r2SCAN+rVV10 gives Ta(NtBu)(NEt2)3 adsorbed on amorphous HfO2 with 6.7 OH per nm² (molecular adsorbate, areal density 0.42 nm⁻²) (remark: one small patch, and a learned potential made the glass; at best metastable, as a reacted form is lower in r2SCAN+rVV10) an E_def(surface) of 0.19 eV, an energy cost of distorting the adsorbate from its free geometry to its adsorbed geometry of 0.16 eV, an interaction energy between the distorted adsorbate and distorted surface of -1.86 eV and an Ec^nl contribution to E_ads of -1.02 eV.
ωB97M-V without VV10//ωB97X-D3(BJ) gives gaseous BBr3(NCMe) (name: (acetonitrile)tribromoboron) (remark: not checked against measurements) a static isotropic electronic polarizability α_iso of 16.8 Å3.
r2SCAN+rVV10 predicts that BuOH adsorbed on bare W(110) (molecular adsorbate, areal density 0.88 nm⁻²) has an E_def(surface) of 0.10 eV, an energy cost of distorting the adsorbate from its free geometry to its adsorbed geometry of 0.06 eV, an interaction energy between the distorted adsorbate and distorted surface of -1.53 eV and an Ec^nl contribution to E_ads of -0.47 eV.
HSE predicts that missing O atom near the interface of amorphous HfO2 with amorphous InGaZn4O7 (with the Fermi level at the a-InGaZn4O7 VBM and O2 molecules as reference state, 3.7 Å into a-HfO2 from interface 1, 3 hafnium neighbors) (remark: one site in one model; the defect moves or rebonds away from this site; not converged with the cell's size; a lower structure may be missing; not checked against measurements) has an E^f (q = +2) of -3.35 eV.
rev-vdW-DF2 predicts that Co/Si-terminated CoSi(100) with one Co atom 3.0 Å below the surface replaced by Ag has a h_Ag above the clean-surface top atomic plane of -2.93 Å, an Ag off-centering distance of 0.13 Å, a shortest Ag–Si distance of 2.47 Å, a shortest Ag–Co distance of 2.66 Å, an AIM atomic charge q_Ag of -0.42 e and a greatest distance moved by a host atom of 0.34 Å.
one-shot HSE06 on r2SCAN+rVV10 orbitals and geometries predicts that a free-standing (001) film of 4 cation layers cut from α-PbO2-type (Pbcn) SnO2 (indexed on a 4.7 × 5.7 × 5.2 Å cell, bare) (remark: not checked against measurements) has an energy of the parent bulk crystal relative to bulk rutile (P42/mnm) of 59.5 meV per cation.
B3LYP-D4/C-PCM gives the third transition state in the aqueous cleavage of the Ti-O bond of Ti(OH)2F-OTi(OH)3 (a cluster model of TiO2) by HF with H3O⁺ (3 further explicit waters, etchant at 1 mol/L, its parts already together, a path on which the metal first binds the new group; at this point: Ti-O breaks) a Ti–O(leaving group) distance of 3.264 Å and a magnitude of the imaginary wavenumber of 64 1/cm.
HSE predicts that Lu- and Ta-codoped o-Hf0.5Zr0.5O2 (Pca2₁), Lu at 3.12% and Ta at 3.12% of the cation sublattice (unstressed, one Hf15Zr15LuTaO64 special quasi-random structure, single-domain, long axis labelled 1, positive 3 along the polarization relative to the fluorite parent phase) (remark: not checked against measurements) has a C11 of 357 GPa, a C22 of 410 GPa, a C33 of 401 GPa, a C23 of 131 GPa, a C13 of 101 GPa and a C12 of 136 GPa.
B2GP-PLYP-D3(BJ)//ωB97X-D3(BJ) gives gaseous HfPh(OMe)3 (name: trimethoxo(phenyl)hafnium) (remark: not checked against measurements; the ion is at best metastable) an adiabatic electron affinity Eea of -0.47 eV and an anion vertical electron detachment energy (VEDE) of 0.69 eV.
r²SCAN gives B trapped at a vacancy of Si in TiSi2 (space group Fddd) (B next to 3 Si and 3 Ti) a lowest of the three local vibrational mode energies of B (host atoms fixed) of 41 meV, an intermediate ħω of the three localized B modes in a rigid host lattice of 57 meV and an energy of the highest of the three local vibrational modes of B in a frozen host lattice of 78 meV.
DFT-LDA predicts that an antiparallel bilayer of boron phosphide on MoS2 in AbA Cb stacking (stacking listed bottom to top, anions in uppercase, layers strained to a common in-plane lattice constant) (remark: not checked against measurements) has an energy relative to AbA Ba stacking of -30.85 meV per unit cell, a vertical separation between the closest atomic planes of neighboring layers of 3.156 Å, a potential step (top vacuum minus bottom vacuum) of 317.0 mV, an interlayer C-mode frequency (rigid-layer approximation) of 33.0 1/cm and a layer-breathing mode (LBM) frequency for rigid layers of 61.0 1/cm.
HISS gives single hydrogen atom at an oxygen vacancy site in amorphous In-Ga-Zn oxide, cation ratio In:Ga:Zn = 1:1:2 (average over sites) (remark: a learned potential made the glass; not checked against measurements) a reaction energy per H atom for vacancy filling by H2 gas (negative if favourable), vacancy charge 0 empty and +1 filled, EF at the conduction band minimum of -0.03 eV and a reaction energy per H atom for vacancy filling by H2 gas (negative if favourable), vacancy charge +2 empty and +1 filled, EF at the conduction band minimum of -0.97 eV.